Calculated properties

compound, space group, system, theory, remark, result
WMo3O12, "Pm, no. 6", -1% biaxial strain in the (001) plane, rev-vdW-DF2, -, average volume per atom 12.7 Å^3/atom
Cs3Fe2F7, I4/mmm, -, PBE+U, -, net magnetization 0.00 μB per atom
Li2PdIn, "F-43m, no. 216", "+2% uniaxial strain along [111], other dimensions held", DFT (PBE), -, average nearest-neighbour interatomic distance 2.778 Å; minimum distance from Pd to its nearest neighbors 2.775 Å; longest Pd–X distance (X = first-shell neighbor) 2.849 Å
Fe4P, "Pm-3m, no. 221", -, DFT (PBEsol), -, density of electronic states g(E) within roughly 0.2 eV on either side of the Fermi level 1.136 states/eV per atom; spin polarisation in the vicinity of the Fermi level -56.75 %; maximum site-projected spin moment 3.225 μB
Fe3CoPt4Ag4, "Pmm2, no. 25", -, DFT (PBE), -, density of electronic states g(E) within roughly 0.4 eV on either side of the Fermi level 0.891 states/eV per atom; spin polarisation in the vicinity of the Fermi level -62.79 %; maximum site-projected spin moment 3.201 μB
MoCo3, "Pm-3m, no. 221", -, DFT (PBEsol), -, net magnetization 0.13 μB per atom
InGaAl2O6, "Cm, no. 8", -, DFT (r2SCAN), -, E_f -2.58 eV per atom
Nb2SiS, "Imm2, no. 44", on the lattice of Nb2GeS, DFT (PBEsol), doubtful, density of electronic states g(E) within roughly 0.2 eV on either side of the Fermi level 0.191 states/eV per atom
HfZr2O6, "Immm, no. 71", at 12 GPa, DFT (PBEsol), -, calculated band gap 3.50 eV
Ga7AlN8, Cm, -1% uniaxial strain along [010], GFN1-xTB (tight binding), -, average volume per atom 12.8 Å^3/atom
HfTi3O8, Cmmm, -1% biaxial strain in the (001) plane, hybrid DFT (HSE06), -, calculated smallest direct gap 3.701 eV
ferruccite (NaBF4), Cmcm, -0.5% biaxial strain in the (100) plane, SevenNet-0+D3(BJ) (machine-learned potential), -, strain-induced change in total energy 0.137 meV per atom; average in-plane stress (tensile positive) -0.375 GPa
Na4RuPtSb4, "C2/m, no. 12", -, DFT (PBE), without LO-TO splitting, highest phonon wavenumber at q = 0 (without LO–TO splitting) 223 cm^-1
Ba2TiSnO6, "P4/mmm, no. 123", -, LAK, -, calculated smallest direct gap 2.594 eV
NbWS2Se2, -, "two-dimensional crystal, +1.5% biaxial strain in its plane", DFT (PBE), -, density of electronic states g(E) within roughly 0.2 eV on either side of the Fermi level 0.487 states/eV per atom
BiAsSe2Te, -, "sheet, +2% biaxial strain in its plane", TPSS, -, calculated smallest direct gap 1.113 eV
VMoSi4, "P2, no. 3", -, DFT (PBE), -, maximum site-projected spin moment 0.000 μB
LaSi2NbO8, "I-4m2, no. 119", -, CHGNet 0.3.0+D3(BJ) (machine-learned potential), -, average volume per atom 12.0 Å^3/atom
InGa3O6, "R32, no. 155", -, DFT (r2SCAN), -, configurational energy (R3 ordering taken as zero) 1.105 meV per atom
Al2PSb, "R3m, no. 160", -, DFT (LDA), -, lowest zone-center optical phonon frequency (negative if imaginary) 74.66 cm^-1
BeHfSi, "P6_3/mmc, no. 194", -, PET-MAD-S 1.6 (machine-learned potential), -, E_f -0.68 eV per atom
MgSnO2, P-6m2, -, DFT (PBE), -, E_f -1.53 eV per atom
CoRu2NiSi4, "Pm, no. 6", -, DFT (PBEsol), -, density of electronic states g(E) within roughly 0.2 eV on either side of the Fermi level 0.360 states/eV per atom; spin polarisation in the vicinity of the Fermi level -1.49 %; maximum site-projected spin moment 0.175 μB
Al5PAs2Sb2, Cm, -1.2% uniaxial strain along [001], PET-MAD-S 1.6 (machine-learned potential), -, average volume per atom 24.7 Å^3/atom